Computed values

We ran PBEsol on AgAuC2O6 [R32] (2 + 2 superlattice) and found that its D(E) averaged from about 0.4 eV below to about 0.4 eV above E_F is 0.502 states/eV per atom.